At the r2SCAN meta-GGA level, TaTiCo4Mo2 (No. 115) shows a volume of 13 Å^3/atom. According to DFT (PBEsol), K2CuAuCl6 (No. 139) has a volume of 25 Å^3/atom.